{"formula": "Ag2Al", "sg": "C2/c", "case": "(001) surface, 11.5 Å film", "xc": "MGGAC", "vacuum work function [eV]": 4.69}
{"formula": "Ag₂GeS₂Se", "sg": "Cmc2₁", "case": "(100) facet, 5.9 Å thick layer", "xc": "HSE06", "calculated bandgap energy [eV]": 2.51}
{"formula": "HfNi₄Al₃", "sg": "R-3m", "case": "Pb_Al center (8-fold site), sublattice concentration 1/12", "xc": "PBEsol", "substitutional energy [eV]": 2.54}
{"formula": "Fe₅Rh", "sg": "C2/m", "case": "(100) facet, 12.9 Å thick layer", "xc": "r²SCAN", "vacuum work function [eV]": 3.70}
{"formula": "Sr₂CoZnO₂Se₂", "sg": "Cm", "xc": "PBEsol+DMFT", "largest long-lived d-shell local moment in the paramagnetic state [μB]": 2.821, "highest instantaneous on-site magnetic moment of the d electrons [μB]": 2.858}
{"formula": "Ba₂Sr₃Pd", "sg": "Immm", "case": "(100) facet, 8.8 Å thick layer", "xc": "r²SCAN", "surface energy [J/m²]": 0.46}
{"formula": "Sr₂FeAsO₆", "sg": "I4/m", "xc": "HSE06", "remark": "not the ground state", "calculated maximum gap around the Fermi energy [eV]": 2.775, "calculated HOMO-LUMO gap [eV]": 2.775, "max. atomic spin moment ms [μB]": 4.156}
{"formula": "CdI2-type SnSe₂", "xc": "MS-PBEl", "calculated maximum gap around the Fermi energy [eV]": 0.850, "calculated HOMO-LUMO gap [eV]": 0.850, "experiment": "band gap = 1.0 eV (n-type)"}
{"formula": "CdZn₇S₆Se₂", "sg": "P1", "xc": "HSE06", "calculated maximum gap around the Fermi energy [eV]": 2.688, "calculated HOMO-LUMO gap [eV]": 2.688}
{"formula": "MnRuFeAl", "sg": "R3m", "case": "V_Mn⁰ center, vs. pure elements, 32 atoms/cell", "xc": "HSE06", "remark": "doubtful: it includes the strain energy of another functional's geometry", "formation energy [eV]": 1.06}
{"formula": "Ag4Au5Cu", "sg": "P2/m", "xc": "PET-OMat-S (machine-learned potential)", "elastic Debye temperature θD [K]": 159.4}
{"formula": "BiIn₃Te₆", "case": "isolated sheet", "xc": "HISS", "calculated maximum gap around the Fermi energy [eV]": 0.694, "calculated HOMO-LUMO gap [eV]": 0.694}
{"formula": "Nb3GaC", "sg": "Cmcm", "case": "neutral Nb vacancy (15-fold site), 30-atom cell", "xc": "optB88-vdW", "density of states N(E) averaged over approximately EF ± 0.4 eV [states/eV per atom]": 0.531}
{"formula": "CdBeZnHgTe₄", "sg": "I-4", "xc": "r²SCAN", "Hill shear modulus [GPa]": 21.80, "E_VRH [GPa]": 56.66, "C11 [GPa]": 67.60, "C12 [GPa]": 38.20, "C13 [GPa]": 37.59, "C33 [GPa]": 62.86}
{"formula": "α-Ta2C", "sg": "P-3m1", "case": "Rh substituting for Ta, 1 in 18", "xc": "PBEsol", "density of states N(E) averaged over approximately EF ± 0.4 eV [states/eV per atom]": 0.339}
{"formula": "CuIn₃", "sg": "P2₁/m", "xc": "HSE06", "calculated bandgap energy [eV]": 0.00}
{"formula": "Pb2Sn2S3Se", "sg": "P4mm", "case": "neutral S-on-Se antisite, 32-atom cell, from the pure elements", "xc": "HSE06", "remark": "doubtful: it includes the strain energy of another functional's geometry", "formation energy [eV]": -0.07}
{"formula": "Rh3CuAl2", "sg": "P4/mmm", "case": "neutral Cu vacancy, 24-atom cell, from the pure elements", "xc": "vdW-DF-cx", "remark": "doubtful: it includes the strain energy of another functional's geometry", "formation energy [eV]": 1.75}
{"formula": "K₂VFCl₄", "sg": "P4/mmm", "case": "Va_V⁰ center, supercell of 32 atoms", "xc": "r²SCAN+rVV10", "remark": "doubtful: the average over energy may be far from the value at the Fermi level itself, and can even change the other way", "density of states N(E) averaged over approximately EF ± 0.4 eV [states/eV per atom]": 0.375, "spin polarization P close to the Fermi level [%]": 57.05}
{"formula": "PtNiCu₆", "sg": "C2/m", "case": "(010) facet, 3.6 Å thick layer", "xc": "SOGGA", "remark": "doubtful", "density of states N(E) averaged over approximately EF ± 0.2 eV [states/eV per atom]": 0.561}
{"formula": "SrRu₂O₆", "sg": "P-31m", "case": "(10-11) facet, 10.2 Å thick layer", "xc": "r²SCAN", "vacuum work function [eV]": 5.19}
{"formula": "ZnPS₃", "case": "isolated sheet", "xc": "r²SCAN", "calculated maximum gap around the Fermi energy [eV]": 3.495, "calculated HOMO-LUMO gap [eV]": 3.495}
{"formula": "Ta₂Nb₅", "sg": "I4/mmm", "xc": "MACE-MPA-0 (machine-learned potential)", "lowest optical-branch frequency at the BZ center (negative for an imaginary mode) [cm^-1]": 29.23}
{"formula": "Sc4GeSe3", "sg": "I4/mmm", "case": "neutral Ge vacancy, 32-atom cell, from the pure elements", "xc": "r²SCAN+D3(BJ)", "formation energy [eV]": 3.17}